With DFT (r2SCAN), we obtain for a Si_Ga-Cd_Ga pair in cubic gallium monophosphide (charge state 0) (remark: such values missed their lab check, which had only other elements; one k-point can split like atoms by about 0.3 eV) an initial-state P 2p binding-energy shift from the perfect crystal (one atom 1.4 Å from the defect's centre) of -0.02 eV, an initial-state P 2p binding-energy shift from the perfect crystal (mean over 2 atoms 3.0 Å from the defect's centre) of 0.44 eV, an initial-state P 2p binding-energy shift from the perfect crystal (mean over 2 atoms 3.2 Å from the defect's centre) of -0.47 eV, an initial-state Ga 2p binding-energy shift from the perfect crystal (mean over 2 atoms 3.3 Å from the defect's centre) of 0.05 eV, an initial-state Ga 2p binding-energy shift from the perfect crystal (mean over 2 atoms 3.4 Å from the defect's centre) of 0.01 eV and an initial-state P 2p binding-energy shift from the perfect crystal (one atom 4.0 Å from the defect's centre) of 0.42 eV.
Calculations on an O atom (bonded to 4 Zn; 3.52 Å from the defect) at an O vacancy (charge +2; the missing O was bonded to 1 In and 3 Zn; nearest metals Zn at 2.2 Å, Zn at 2.2 Å, In at 2.6 Å, Zn at 2.6 Å and Zn at 3.5 Å) in indium zinc oxide (amorphous, 1 In per 3 Zn) with DFT (r2SCAN) (remark: such values missed their lab check; a learned potential made the glass) yield a quadrupole coupling C_Q of ¹⁷O of 2.52 MHz and a field-gradient asymmetry η of 0.67.
Calculations on the band of the twist of NH2 bonded to two Si (mixed with the Mo-N stretch of N bonded to Mo and Si; Si-N stretch of N bonded to Mo and Si; one mode per cell) at the reacting site after the step N-MoF5* + N2H4 → N-MoF4(NHNH2)* + HF (earlier: MoF6 binds at N-H and loses F as HF; one surface proton had also moved) on β-Si3N4(0001) functionalized with NH2 at 6.0/nm² and NH at 6.0/nm² (cell area 1.5 nm²) with r2SCAN+rVV10 (remark: the product may have lower forms) yield a share of the named motion in the band of 53 %.
Calculations on interstitial B at the coincidence interface of Si-terminated CoSi2(111) with N-terminated WC-type TaN(0001) (one solute atom per 0.86 nm², matched at 7:12 surface cells, rotated by 10.9°, TaN strained by -2.2% and -2.2%) with RPBE (remark: not checked against measurements; an idealized interface, with no sites tried inside the TaN; it's nearly two separate defects in one place; a lower structure may exist; the clean interface may be only metastable) yield a segregation energy from its most stable form, which pushes one Co off its site into an interstice, in bulk CoSi2 (negative if bound) (most stable site) of -1.57 eV.
With DFT-PBEsol, we obtain for the band of the C-C stretch of CH bonded to two C and Hf (the lower in wavenumber of 2 such; 2 modes per cell) at the reacting site after the step O-H* + HfCp2Cl2 → O-Hf(C5H5)2Cl* + HCl on alpha-cristobalite SiO2 (101) surface carrying 4.9 × 10¹⁴ single silanols/cm² (cell area 1.6 nm²) (remark: such values missed their lab check in r2SCAN+rVV10; the product may have lower forms) a harmonic wavenumber (intensity-weighted mean) of 1139 cm-1.
Calculations on a Nb_Hf-La_Hf pair in monoclinic hafnium(IV) oxide (space group #14) (charge -1, spin 1/2, about C1 symmetry, nucleus: O with 1 Nb at 2.04 Å and 2 Hf at 2.07 to 2.12 Å, 2.04 Å from the atom with the most spin) with r2SCAN on HSE06 geometries (remark: the sign means little, as η is near 1) yield a quadrupole coupling eQVzz/h of ¹⁷O of 1.60 MHz.
Calculations on the Zn_Y defect in cubic yttrium sesquioxide (space group #206) (6-coordinate Y site, mean Y–O bond length 2.28 Å, spin-only moments 3 μB (charge +2) and 2 μB (charge +1), charge +1 in a higher-lying local minimum) with HISS (remark: the same atoms are lower as another defect; the spin is unsure; such values missed their lab check) yield a relaxation energy (charge +2, from the geometry of charge +1) of 1.33 eV, a Huang Rhys factor (charge +2, from the geometry of charge +1) of 38, an effective phonon energy (charge +2, along the +2/+1 configuration coordinate) of 30 meV, a relaxation energy (charge +1, from the geometry of charge +2) of 1.39 eV, a Huang Rhys factor (charge +1, from the geometry of charge +2) of 38 and an effective phonon energy (charge +1, along the +2/+1 configuration coordinate) of 32 meV.
Calculations on the band of the antisymmetric C-H stretch of CH3 bonded to In (4 modes per cell) at the reacting site after the step InMe3 → InMe2* + Me* on uncovered (0001) face of ruthenium (cell area 1.0 nm²) with r2SCAN+rVV10 (remark: such values missed their lab check in r2SCAN+rVV10; the product may have lower forms) yield a harmonic wavenumber (intensity-weighted mean) of 3122 cm-1, an anharmonic wavenumber (Morse estimate) of 2992 cm-1 and a harmonic wavenumber with D in place of H of 2312 cm-1.
With PBEsol on HSE06 geometries, we obtain for a Nb_Zr-Cl_O pair in baddeleyite (zirconium(IV) oxide) (charge +1, spin 1/2, on the O site with 3 Zr at a mean 2.09 Å, about C1 symmetry, nucleus: Cl with 1 Nb at 2.37 Å, 2 Zr at 2.45 to 2.62 Å and 3 O at 2.63 to 2.70 Å, part of the defect, 2.37 Å from the atom with the most spin) (remark: the isotropic part lacks core polarization; in a test radical the isotropic part was over 25% off the all-electron value) an isotropic ³⁵Cl hyperfine coupling a of -4.42 MHz and an axial ³⁵Cl hyperfine coupling b (A∥ = a + 2b) of 1.60 MHz.
With DFT (r2SCAN), we obtain for the O atom (of those within 4 Å) whose 1s level changes most at an O vacancy holding one H (charge -1; with two electrons trapped on metals) in non-crystalline In–Ga–Zn oxide with [In]:[Ga]:[Zn] = 1:3:6 (remark: such values missed their lab check; a learned potential made the glass; some sites may ionize in a larger cell; some sites aren't minima in HSE06; some sites include a lasting rearrangement of the glass; most sites are probably less stable than at charge +1) a size of the quadrupole coupling C_Q of ¹⁷O (mean over the 3 sites where it's bonded to 1 Ga and 3 Zn) of 1.78 MHz, a size of the quadrupole coupling C_Q of ¹⁷O (mean over the 3 sites where it's bonded to 1 In, 1 Ga and 2 Zn) of 2.60 MHz and a size of the quadrupole coupling C_Q of ¹⁷O (mean over the 5 sites where it's bonded to 4 Zn) of 2.68 MHz.
Calculations on the aqueous cleavage of the In-P bond of In(OH)2(H2O)-PH2 (a cluster model of InP) by OH⁻ (no further explicit waters, etchant at 1 mol/L, hydrolysis) with ωB97M-V/C-PCM//B3LYP-D4 (remark: this method missed its lab check; the change with temperature is unreliable; the metal has fewer neighbors than in many solids, so may react far more easily than its film; the metal may hold too few waters; with so few waters the barrier may be far off; ωB97M-V's barriers on metals are below measured ones) yield a log10 of the Eyring rate per bond in s⁻¹ (80 °C, 1 mol/L of etchant) of -3.5.
With DFT (r2SCAN), we obtain for a Ta atom (bonded to 5 N at 2.06 to 2.32 Å and 1 F at 2.21 Å; bonded to the added F; in the electrode's outer plane) at F on O's site (2.1 Å into the amorphous Al2O3 from the electrode's outer plane) in a stack of TaN(001)/a-Al2O3/TaN(001) MIM structure with 4.8 added oxygen atoms per nm² (remark: one small model of the interface; the stack has a lower, rebuilt form) a Bader charge of Ta (ground state) of 2.20 e.